First-principles data

compound	symmetry	functional	remark	energy of formation [eV/atom]
SnSSe	C2, monoclinic	DFT (PBEsol)	-	-0.4
ZrSrN2	R-3m, rhombohedral	MACE-MPA-0 (machine-learned potential)	-	-1.3
ordered Si0.5Sn0.5	P-6m2, hexagonal	DFT-LDA	-	0.1
TaNbO5	Pm	SevenNet-0 (machine-learned potential)	-	-2.7
NaIn	Fd-3m	PBE+D3(BJ)	-	-0.2
GeNb2O6	R3, rhombohedral	RPBE	doubtful: it includes the strain energy of another functional's geometry	-2.2
PbZrSr2O6	P4/mmm, tetragonal	DFT (PBE)	-	-2.4
SbB5P6	Amm2	optB86b-vdW	doubtful: it includes the strain energy of another functional's geometry	0.4